Simulation summary

## tetragonal NiPdGe (P4/nmm), species: S, start: crystal
GGA-PBE results
energy released in the reaction with solid sulfur: 0.38 eV per S atom
mass of S taken up in step 1 relative to initial sample mass: 15.7 %

## Co21Ir2Pt6 (C2/m)
r²SCAN results
remark: the crystal is unstable
energy released in the reaction with solid sulfur: 1.60 eV per S atom